the reaction HI* + Cl* → HCl* + I* on Mo(110) precovered with 8.9 Cl per nm², 1.12 nm² cell | rev-vdW-DF2 (remark: this method missed its lab check on clean surfaces' barriers) | activation barrier from reactants adsorbed at infinite separation: 0.81 eV
the reaction Ru(EtCp)* + O* → Ru* + cyclo[C(CH2CH3)(O)CHCHCHCH]* on Ru(10-15) | r2SCAN+rVV10//rev-vdW-DF2 (remark: the same calculation in rev-vdW-DF2 missed its lab check; the saddle is only one stage's, and another may be higher; the barrier may be far too high, as the path may not begin at the reactant's lowest pose; DFT didn't follow the whole path) | activation barrier from reactants adsorbed at infinite separation: 2.89 eV
the reaction CH2CHCH2O* + O* → CH2CHCHO* + OH* on Rh(111) | RPBE//rev-vdW-DF2 | activation barrier from reactants adsorbed at infinite separation: 1.24 eV